DFT results

With DFT (PBEsol), we obtain for MnFeCoSn [Pmmm] a D(E) averaged from about 0.2 eV below to about 0.2 eV above EF of 1.003 states/eV per atom, a Fermi velocity averaged over the Fermi surface of 1.824 10⁵ m/s, a spin polarisation of the electronic states near the Fermi level of -50.72 %, a G_VRH of 68.68 GPa, a VRH Young's modulus of 181.0 GPa and a largest on-site spin moment of 2.880 μ_B. Calculations on Na5Al2 [R-3m] with SevenNet-0 (machine-learned potential) yield an elastic tensor component C44 of 3.79 GPa, a Voigt-Reuss-Hill Poisson ratio ν_VRH of 0.328, a longitudinal acoustic velocity (polycrystalline average) of 3.946 km s⁻¹, a vt (polycrystal) of 1.998 km s⁻¹ and a Debye temperature ΘD from the average sound velocity of 219.8 K. With PET-OMat-S (machine-learned potential), we obtain for ordered Ag2SnSTe1.5Se0.5 [P1] an atomic volume of 30.0 Å³ per atom. With DFT (PBEsol), we obtain for Ba2ScO3Cl [P4/nmm] (remark: without LO-TO splitting) a maximum zone-center phonon frequency (no LO-TO splitting) of 613 1/cm. Calculations on ZrTi2CdIn2 [I4/mmm] with PET-OMat-S (machine-learned potential) (remark: without LO-TO splitting) yield a maximum zone-center phonon frequency (no LO-TO splitting) of 231 1/cm. Calculations on Ti2Cr [Cmcm] (-1.5% biaxial strain in the (001) plane) with SevenNet-l3i5 (machine-learned potential) yield a lowest optical phonon frequency at Γ (imaginary shown as negative) of 112.7 1/cm. With MACE-MPA-0 (machine-learned potential), we obtain for YPd [Cmcm] (-2.4% uniaxial strain along [010]) a strain energy of 3.122 meV atom⁻¹ and a tension-positive uniaxial stress of -1.817 GPa. Calculations on Ta3MoAu2 [Amm2] with DFT (r2SCAN) yield an atomic volume of 17.2 Å³ per atom.